Computed values

Formula, Symmetry, Method, Shear elastic modulus [GPa], Young's modulus E [GPa]
LaAgOS, P4/nmm, r2SCAN meta-GGA, 38, 98